First-principles data

DFT (PBEsol) gives Zr3Co2Cu (space group Cmmm) a ΔHf of -0.25 eV per atom.
r2SCAN meta-GGA gives WCrOs (space group Imma) (at the lattice parameters of WCrFe) a density of states within about 0.2 eV of the Fermi energy of 0.729 states/eV per atom.